r²SCAN ΔSCF on r²SCAN+rVV10 geometries predicts that a surface Hf atom (bonded to 6 O; 0.9 Å below the adsorbate-free surface's top heavy atom) beside intact adsorbed Ru(EtCp)2 on bare monoclinic HfO2(001) (coverage 0.95 per nm²) (remark: its lab check passed, but had no case like this; the surface is metastable, as it has a lower form; partly dissociated, with a bond stretched by over 18%; a bond of the surface opens; less sure for a transition metal in a compound) has an initial-state term of ΔEB(Hf 4f7/2) relative to the substrate line of -0.11 eV.